First-principles data

HSE06 gives interstitial platinum (Pt_i) in wurtzite CdS (space group P63mc) (chemical potentials referenced to the elemental phases) (remark: a lower state may be missing; a hybrid suits this metal reservoir poorly; not checked against measurements) a formation energy with Fermi level in mid gap of 1.68 eV, a most stable charge with Fermi level in mid gap of 0.00 e, a formation energy with Fermi level at valence band top (charge +2) of 0.17 eV, a formation energy with Fermi level at valence band top (charge +1) of 0.83 eV and a formation energy with Fermi level at valence band top (charge 0) of 1.68 eV. optB88-vdW//rev-vdW-DF2 gives the reaction Ir(EtCp)(chd)* → Ir(EtCp)* + chd* on Ir(111) precovered with 3.7 NH per nm² (1.61 nm² cell, chd: 1,3-cyclohexadiene) (remark: the same calculation in rev-vdW-DF2 missed its lab check on clean surfaces' barriers; the layer has a lower arrangement that the search missed; the search may have missed a lower arrangement of the layer; the clean surface's value is doubtful; DFT didn't follow the whole path; it binds differently on the clean surface) an energy of the transition state less that on the clean surface, both relative to the gas of 1.06 eV. r2SCAN gives α-phase Ga2O3 (R-3c) where H occupies 1.04% of the O sites, dopant density 6.5 × 10²⁰ cm⁻³ (neutral dopants in a periodic supercell, undoped r2SCAN lattice parameters) (remark: the same calculation in HSE06 missed its lab check) a change from spin-orbit coupling in the optical effective mass (undoped host with as many electrons in rigid bands) of 0.0 %. r2SCAN with half a core hole gives an O atom (neighbours Ga at 1.88 Å (which has 4 O), Ga at 1.98 Å (6 O), Ga at 2.00 Å (5 O), Ga at 2.30 Å (5 O)) in non-crystalline In-Ga oxide of metal composition In:Ga = 1:5 (pristine, quenched model 1, 1 eV broadening, energies calibrated against the measured ZnO peak) (remark: not checked against measurements; a learned potential made the glass) a peak cross-section of the O K-edge absorption (1st of 2 peaks) of 1.37 Mb and a peak cross-section of the O K-edge absorption (2nd of 2 peaks) of 1.25 Mb. rev-vdW-DF2 predicts that the reaction SiH4* → SiH3* + H* on Ni/Si-terminated NiSi(111) precovered with 8.6 CO per nm² (1.16 nm² cell) (remark: this method missed its lab check on clean surfaces' barriers; the surface itself rearranges; the layer rearranges into a higher form than its reference, and a lower one may exist; the barrier may be too low, as DFT didn't follow the whole path; the clean surface's value is doubtful; it binds differently on the clean surface) has an energy of the transition state less that on the clean surface, both relative to the gas of 0.96 eV. DD-r2SCAN predicts that Mg on Al's site next to a vacancy of O in alpha-Al2O3 (space group R-3c) (net spin 0 μB at charge +1 and 1 μB at charge 0) (remark: such values missed their lab check) has a relaxation energy (charge +1, from the geometry of charge 0) of 1.66 eV, a Huang Rhys factor (charge +1, from the geometry of charge 0) of 26, an effective phonon energy (charge +1, along the +1/0 configuration coordinate) of 57 meV, a relaxation energy (charge 0, from the geometry of charge +1) of 1.64 eV, a Huang Rhys factor (charge 0, from the geometry of charge +1) of 25 and an effective phonon energy (charge 0, along the +1/0 configuration coordinate) of 57 meV. r2SCAN predicts that interstitial tungsten (W_i) in ordered Mg0.25Zn0.75Se (space group P-43m) (atomically ordered alloy) (remark: this charge state isn't settled) has a distance from the W atom to its nearest neighbour, Zn (charge 0) of 2.46 Å and a distance from the W atom to its nearest neighbour, Zn (charge -1) of 2.48 Å. rev-vdW-DF2 gives the reaction Al(N(CH3)3)* → Al* + N(CH3)3* on Al-terminated NiAl(100) a Al-N distance in the transition state (breaking bond) of 3.44 Å, a magnitude of the transition state's imaginary frequency (rigid slab) of 49 cm-1, a net Bader charge on the adsorbate in the transition state of -0.07 e and a zero-point correction to the forward barrier of -0.07 eV. PBEsol predicts that Cu diffusion along the Σ7 (21-30)[0001] symmetric tilt grain boundary in hcp Ru (remark: the same calculation in r2SCAN missed its lab check) has a migration barrier of the pair of substitutional Cu and a vacancy on Ru sites (along [4-510]) of 2.74 eV and a migration barrier of the Cu interstitial or interstitialcy (along [0001]) of 1.46 eV. PBEsol + Kubo-Greenwood gives randomly placed F atoms on N sites in Ta2N (space group P-3m1) (3.0 per 100 lattice sites, or 9% of the N sites, atoms at rest, averaged over directions) (remark: many defects may have changed form on relaxing) a residual resistivity of 64.9 μΩ cm and a residual resistivity per defect concentration of 21 μΩ cm per % of sites. ωB97M-V//ωB97X-D3(BJ) predicts that the gas-phase ligand exchange MoO2(acac)2 + SiH(CH3)3 → MoH(O)2(acac) + Si(CH3)3(OC(CH3)(CHC(CH3)(O))) (acac: acetylacetonate) (remark: not checked against measurements; part of the path wasn't followed, so the barrier may be higher) has an activation enthalpy at 298 K (from separated reactants, singlet path) of 128.7 kJ/mol. optB88-vdW//rev-vdW-DF2 gives the dissociation step *Mo(CO)6 → *Mo(CO)5 + *CO on the (321) facet of Mo (remark: the same calculation in rev-vdW-DF2 missed its lab check) an activation barrier from the adsorbed reactant of 0.02 eV and an energy of the transition state relative to the gas-phase reactant of -4.92 eV. PBEsol predicts that perovskite BaTiO3 with 4 Sr for Ba and 4 Zr for Ti in 8 formula units (one quasi-random cell, stress-free, space group P1, pseudocubic axes a ≤ b ≤ c) (remark: not checked against measurements; includes local shifts around the defects) has a mean polar displacement of Ti along a of 0.065 Å, a mean polar displacement of Ti along b of 0.071 Å and a mean polar displacement of Ti along c of 0.124 Å. PBEsol ΔSCF on r2SCAN geometries gives Be on Al's site next to Si on Al's site in wurtzite AlN (space group P63mc) (charge 0, atom: Be with 4 N at 1.79 to 2.01 Å, part of the defect) (remark: such values missed their lab check, which had only other elements) a core-level Be 1s binding-energy shift (relative to Be on Al's site at charge -1) of 0.66 eV. HSE06-D3(BJ)//r2SCAN+rVV10 gives the reaction Mg* + 2 F* + 2 HI(g) → Mg vacancy + MgI2(g) + 2 HF(g) at a top Mg atom (originally bonded to 5 F) on MgF2 surface with (110) orientation (cell area 1.58 nm²) (remark: r2SCAN+rVV10 missed its lab check on which materials etch) an overall reaction energy per atom removed of 5.19 eV. r2SCAN gives N at the coincidence interface of Cu(001) with TiN(001) (one solute atom per 0.83 nm², matched at 13:9 surface cells, rotated by 33.7°, TiN strained by 1.5% and 1.5%) (remark: this method missed its lab check; an idealized interface, with no sites tried inside the TiN) a Rice-Wang change in the work of separation per solute atom (negative if embrittling) (solute on the TiN fracture surface) of 0.84 eV and a change in the work of separation per area (solute on the TiN fracture surface) of 0.16 J/m².